Calculated properties

| crystal | space group | case | theory | closest O-V contact [Å] | closest O-N contact [Å] | d(O–nearest vacant N site) [Å] |
|---|---|---|---|---|---|---|
| V2N | P-31m | interstitial O, another low site, O next to 6 V and 1 N, host N displaced off the lattice sites, 1.89 Å from the nearest ideal V site | r2SCAN meta-GGA | 1.97 | 2.50 | 2.1 |